Calculated properties

| compound | system | method | remark | result |
|---|---|---|---|---|
| B3-type GaN with Gd at 33.3% cation-site occupancy | no applied stress, one SQS realization with cell contents Ga$_{32}$Gd$_{16}$N$_{48}$ | PBEsol | not checked against measurements | a-axis length 4.756 Å |
| Pca2_1 ZrO$_2$:(Gd,Ge) with 12.5% Gd and 6.25% Ge on the cation sublattice and 3.12% charge-compensating V_O on the O sublattice | stress-free, one Zr$_{26}$Gd$_4$Ge$_2$O$_{62}$ SQS, monodomain, 1 = long axis, 3 = polarization direction with fluorite as the nonpolar reference | r2SCAN | not checked against measurements; the polar phase is strongly distorted | piezoelectric constant e$_{31}$ 0.97 C/m2; piezoelectric constant e$_{32}$ -0.62 C/m2; piezoelectric constant e$_{15}$ 0.09 C/m2; piezoelectric constant e$_{24}$ 0.83 C/m2 |